{"compound": "Li2AgF3", "space_group": "Immm", "method": "PBEsol", "calculated band gap [eV]": 1.48}
{"compound": "NiRuMo2", "space_group": "#65", "method": "revTPSS", "formation energy [eV/atom]": 0.03}
{"compound": "SnSi3", "space_group": "Pmma", "system": "-3% uniaxial strain along [001]", "method": "GFN1-xTB (tight binding)", "energy relative to the unstrained cell [meV/atom]": 4.035, "uniaxial stress, positive in tension [GPa]": -1.810}
{"compound": "GaAsS4", "space_group": "#82", "system": "under an applied pressure of 4.5 GPa", "method": "r2SCAN", "lowest optical phonon at the zone centre (negative if imaginary) [cm⁻¹]": 107.1, "mean electronic relative permittivity": 6.466, "long-wavelength refractive index (mean over directions)": 2.543, "birefringence (extraordinary less ordinary index)": 0.114}
{"compound": "ScInSb2S6", "space_group": "R3m", "system": "+1.5% biaxial strain in the (0001) plane", "method": "HSE06", "calculated band gap [eV]": 1.14}
{"compound": "Cu3BaO4", "space_group": "#65", "system": "+4.5% uniaxial strain parallel to [001]", "method": "HSE06", "remark": "doubtful", "net magnetic moment [μB/atom]": 0.12}
{"compound": "VZr2N3", "space_group": "#71", "method": "r2SCAN-L", "formation energy [eV/atom]": -1.61}
{"compound": "LaCuGa2Al", "space_group": "I-4m2", "system": "on the lattice of LaAgGa2Al", "method": "PBEsol", "density of states within about 0.2 eV of the Fermi level [states/eV per atom]": 0.267, "Drude plasma energy (mean over directions) [eV]": 3.954, "Drude plasma energy (in the basal plane) [eV]": 4.279, "Drude plasma energy (along c) [eV]": 3.209, "resistivity times mean free path, ρλ (mean over directions) [10⁻¹⁶ Ω m²]": 21.14, "resistivity times mean free path, ρλ (in the basal plane) [10⁻¹⁶ Ω m²]": 19.54}